Computed values

We ran PBEsol on CdBa (Pm-3m) and found that its mass density is 5.801 g cm⁻³, its avg. NN distance r_NN is 3.594 Å, its a is 4.150 Å and its average distance from the Ba site to its 8 nearest neighbors is 3.594 Å. When it is measured, a = 4.207 Å (CsCl type).
When PdNa (Fd-3m) is calculated with PBEsol, the mass density is 6.149 g cm⁻³, the avg. NN distance r_NN is 2.831 Å, the a is 6.539 Å and the average distance from the Pd site to its 8 nearest neighbors is 2.831 Å.
We ran PBEsol on cubic strontium difluoride (Fm-3m) (biaxial ε_∥ = +0.75%, (110) plane) and found that its mass density is 4.312 g cm⁻³, its avg. NN distance r_NN is 2.497 Å, its shortest Sr–neighbor distance in the first coordination shell is 2.497 Å, its maximum first-shell Sr–neighbour separation r_max is 2.512 Å and its lattice strain Δd/d_0 of the (110) planes is -0.642 %. Measurements on unstrained SrF2 (fluorite, Fm-3m) find a density of 4.24 g/cm³.
We ran PBEsol on RhRu2 (P-3m1) and found that its mass density is 12.59 g cm⁻³, its avg. NN distance r_NN is 2.628 Å, its a is 2.666 Å, its c-axis length is 6.540 Å and its average distance from the Rh site to its 12 nearest neighbors is 2.682 Å.
When NaCl-type indium(II) selenide is calculated with PBEsol, the mass density is 6.564 g cm⁻³, the avg. NN distance r_NN is 2.905 Å, the a is 5.810 Å and the average distance from the Se site to its 6 nearest neighbors is 2.905 Å. When InSe (phase not stated) is measured, the density is 5.55 g/cm³.
We ran r²SCAN on SnAu5 (F-43m) and found that its mass density is 15.47 g cm⁻³, its avg. NN distance r_NN is 2.910 Å, its a is 7.796 Å and its average distance from the Sn site to its 16 nearest neighbors is 3.268 Å. Experiment gives SnAu5 (ζ', R32) a density of 16300 kg/m³.
When Sn2TeSe (P4/mmm) is calculated with PBEsol, the mass density is 6.427 g cm⁻³, the avg. NN distance r_NN is 3.060 Å, the average distance between Te and its 6 nearest neighbours is 3.061 Å and the average distance between Se and its 6 nearest neighbours is 3.061 Å.
We ran PBEsol on AgLi (R-3m) (remark: doubtful) and found that its mass density is 6.360 g cm⁻³. In the lab, AgLi (CsCl type, Pm-3m) shows a density of 5.99 g/cm³.